formula & space group & functional & remark & energy relative to the composition-weighted average of TiO2 and VO2 in their I41/amd forms [meV per atom] \\
\hline
V3TiO8 & C222 & r²SCAN & doubtful: the cell and its end members may not have kept one structure & 20.24 \\
VTi3O8 & C222 & AM05 & doubtful: it includes the strain energy of another functional's geometry & 25.83 \\